First-principles data

Calculations on ZnSnP2O7 (P-1) with DFT-HSE06 yield a theoretical lowest direct bandgap of 4.56 eV, a theoretical Eg (with SOC) of 4.45 eV and a theoretical smallest direct gap including spin–orbit coupling (SOC) of 4.55 eV.

Calculations on La2MgZn3Ge4 (P-4m2) with DFT-r2SCAN yield a Drude plasma energy ħΩ_p of 3.93 eV, a √⟨v_F²⟩ of 6.29 ×10⁵ m/s, a ρ0 × λ of 22.7 ×10⁻¹⁶ Ω m², a minimum plasma energy ħω_p of 1.94 eV, a maximum plasma frequency of 4.62 eV and a ρ × λ (best axis) of 17.3 ×10⁻¹⁶ Ω m².

Calculations on Rb2LiNp2Se6 (C2/m) with r2SCAN+rVV10 yield a minimum Np–Se interatomic distance of 2.77 Å, a minimum Li–Se interatomic distance of 2.89 Å and a minimum Rb–Se interatomic distance of 3.41 Å.

Calculations on Zn2(BO3)(OH)·H2O (P1) with r2SCAN+rVV10 yield an effective mass of holes at 12° to the a-axis of 1.1 m0, an effective hole mass at 12 degrees from the direction perpendicular to the a–c plane of 2.0 m0 and a m* of holes at 4° from the normal to (001) of 16 m0.

With r2SCAN+rVV10, we obtain for C20H13ClO2S (P-1) an absolute value of eQV_zz/h at the chlorine nucleus of 69.0 MHz and a highest zero-field quadrupole resonance frequency of the Cl nuclei of 34.5 MHz.

With r2SCAN+rVV10, we obtain for MnTa2Se6 (C2/m) (remark: metallic, and in good metals electrons carry most of the heat) a bulk-to-shear modulus ratio of 1.47, a longitudinal sound velocity of 3.09 km s⁻¹, a S-wave velocity VS of 1.85 km s⁻¹, a mean sound speed of 2.04 km s⁻¹, a Debye temperature (ΘD) of 217 K and a κL,min of 0.48 W/(m·K).

Calculations on nickel hydrogencyanamide (NiC2N4H2) (Pnnm) with DFT-r2SCAN yield a minimum N–H interatomic distance of 1.02 Å, a minimum C–N interatomic distance of 1.17 Å and a minimum Ni–N interatomic distance of 2.01 Å.

Calculations on TiP4O12 (C2/c) with r2SCAN shifted to the HSE06 gap yield a principal refractive index at 589 nm (axis inclined 47° to c) of 1.71, a refractive index for 589 nm light polarised parallel to the b-axis of 1.73 and an index of refraction at 20° to the a-axis for a wavelength of 589 nm of 1.84.

Calculations on PtCuZn3 (C2/c) with DFT-r2SCAN yield a Bader partial charge averaged over Pt sites of -1.06 e, a Bader partial charge averaged over Cu sites of 0.03 e and a Bader partial charge averaged over Zn sites of 0.34 e.

Calculations on Li6NI2F (Pmmn) with DFT-r2SCAN yield a me*[001] of 0.34 m0, an electron m* (∥ a) of 0.37 m0 and an electron m* (∥ b) of 0.50 m0.

With DFT-r2SCAN, we obtain for CsCl-type GdAg (Pm-3m) a compression modulus of 68 GPa.

Calculations on Zn2In2Bi (P4/mbm) with DFT-r2SCAN yield an average volume per atom of 23.3 A^3/atom.